Computed values

* TiPt4Cu (F-43m): r2SCAN-L formation energy -0.2 eV/atom
* PdHg6 (#166): PET-OMat-S (machine-learned potential) formation energy 0.0 eV/atom
* ZnRuPd6 (#123): MACE-MPA-0 (machine-learned potential) formation energy -0.1 eV/atom
* TiNbSb (#107): PET-OMat-S (machine-learned potential) formation energy -0.3 eV/atom
* NiCo (#221): DFT (LDA) (remark: doubtful: it includes the strain energy of another functional's geometry) formation energy 0.2 eV/atom
* Ti8P2Sb5As (Fmm2): mBEEF (remark: doubtful: it includes the strain energy of another functional's geometry) formation energy -0.7 eV/atom
* MnWP2 (#194): DFT (r2SCAN) (remark: doubtful) formation energy -0.5 eV/atom
* FePtPdCu (#119): MACE-MPA-0 (machine-learned potential) formation energy -0.2 eV/atom
* K2CdCl4 (#12): MS1 formation energy -1.7 eV/atom
* KLuFeCl6 (#149): DFT-PBEsol formation energy -1.7 eV/atom
* Sc4AlSiNO8 (#14): BLYP (remark: doubtful: it includes the strain energy of another functional's geometry) formation energy -3.4 eV/atom
* Mn2Hg2S3Te (#47): DFT (LDA) (remark: not the ground state; doubtful: it includes the strain energy of another functional's geometry) formation energy -0.2 eV/atom
* Ba4Ir2AuZn (#187): DFT-PBEsol formation energy -0.2 eV/atom
* Sc2YAlO6 (#148): SevenNet-0 (machine-learned potential) formation energy -3.3 eV/atom
* Mg2Hg2SSe3 (#156): DFT-PBEsol formation energy -0.7 eV/atom
* Sc3IrO6 (#148): MACE-MPA-0 (machine-learned potential) formation energy -2.9 eV/atom
* Cd7S5Se2 (#12): DFT (LDA) (remark: doubtful: it includes the strain energy of another functional's geometry) formation energy -0.5 eV/atom
* RbBeP (P63/mmc): DFT (r2SCAN) formation energy -0.5 eV/atom
* SrCu3InS4 (Ama2): DFT-PBEsol formation energy -0.8 eV/atom
* Sn2SiGeO8 (#119): hybrid DFT (HSE06) formation energy -1.9 eV/atom
* MnPd2Co (#139): PET-OMat-S (machine-learned potential) formation energy -0.1 eV/atom
* Mg2SnGeP4 (#82): MACE-MPA-0 (machine-learned potential) formation energy -0.3 eV/atom
* CuSF (#12): HSE06+D3(BJ) (remark: doubtful: it includes the strain energy of another functional's geometry) formation energy -0.7 eV/atom
* NaLi2CrO4 (I-42m): DFT (r2SCAN) formation energy -2.1 eV/atom